Calculated properties

[finite-field PBEsol] amorphous SiO2 surface with 4.1 OH groups per nm², those unreacted O-H bonds that were held in place (3 per cell) around the step (O)2HfCl2* + H2O → (O)2HfCl(OH)* + HCl (earlier: HfCl4 binds at O-H and loses Cl as HCl, then the grafted group loses Cl as HCl to another O-H), simulation cell of 1.5 nm² (remark: not checked against measurements; one small patch, and a learned potential made the glass; each bond is taken as a local mode): integrated molar absorption coefficient summed over their IR stretching bands (before the step, field normal to the surface) = 214 km/mol